rhombohedral Sc5Pd4Pt5ZnSn4 (space group R3m) was studied in r²SCAN, where its formation energy equals -0.97 eV per atom. Within r2SCAN+rVV10, rhombohedral Ca2MgCdAs2Te (space group R3m) is found to have a formation energy of -1.22 eV per atom. Within r²SCAN, orthorhombic WCoBe (space group Imma) is found to have a formation energy of -0.14 eV per atom. Within r²SCAN, BaSi4O9 (space group Pbcm) is found to have a formation energy of -3.09 eV per atom. Within r2SCAN+rVV10, rhombohedral N3S3F3 (space group R-3) is found to have a formation energy of -0.39 eV per atom. Within r²SCAN, tetragonal Ca3CdO4 (space group I4/mmm) is found to have a formation energy of -2.74 eV per atom. orthorhombic InCl (space group Cmcm) was studied in optB86b-vdW, where its formation energy equals -0.98 eV per atom. Experiment gives InCl (P213) a formation enthalpy of -44.5 kcal/mol (298 K). trigonal Ba35MnO36 (space group P3m1) was studied in r2SCAN0, where its formation energy equals -2.70 eV per atom. Within r²SCAN, Hf2V3Re (space group P63/mmc) is found to have a formation energy of -0.26 eV per atom. Within r²SCAN, HfZr3I4F12 (space group C2/m) is found to have a formation energy of -3.28 eV per atom. Within r²SCAN, V3AgZn2 (space group Cmme) (no spin) is found to have a formation energy of -0.01 eV per atom. Within r²SCAN, cubic Al2Si2O7 (space group Fd-3m) is found to have a formation energy of -2.82 eV per atom. Experimentally, Al2Si2O7 (metakaolinite) has a formation enthalpy of -792.7 kcal/mol (298 K). Within r²SCAN, rhombohedral MgHf8N8Cl8 (space group R-3) is found to have a formation energy of -1.79 eV per atom. Within r²SCAN, triclinic Pd2PtAl6 (space group P1) is found to have a formation energy of -0.75 eV per atom. Within r²SCAN, MgSc8(SH)6S10 (space group C2) is found to have a formation energy of -1.53 eV per atom. GeMoO5 (space group P4/n) was studied in r2SCAN+rVV10, where its formation energy equals -1.95 eV per atom.